DFT results

We ran HSE06 on Ba2LaO6Ru in R-3, rhombohedral (under uniaxial strain of -1.6% in the [1-100] direction) and found that its calculated energy band gap is 2.23 eV. We ran r2SCANh on F6LiRbTi in P312, trigonal and found that its calculated energy band gap is 6.74 eV. We ran PBEsol on Al2GaN4Y in Cmmm, orthorhombic (cell parameters taken from ScAl2GaN4) and found that its calculated energy band gap is 1.89 eV. We ran PBEsol on Cd5S2Te4Zn in Cm, monoclinic ((001) plane strained biaxially by +3%) and found that its calculated energy band gap is 0.37 eV. When CCrNTi3 in Amm2, orthorhombic (cell parameters taken from Ti3MoCN) is calculated with HSE06, the calculated energy band gap is 0.00 eV. We ran SCAN+rVV10 on AsBaHMg in P4/nmm, tetragonal and found that its calculated energy band gap is 1.63 eV. When HfNi5 in Cmmm, orthorhombic is calculated with HSEsol, the calculated energy band gap is 0.00 eV. We ran HISS on Co6Fe5In in Immm, orthorhombic ((001) plane strained biaxially by +1.6%) and found that its calculated energy band gap is 0.00 eV.